When cubic Fe₄Co₃Ni (Im3̄m, No. 229) is calculated with PBEsol, the average volume per atom is 11 Å^3/atom.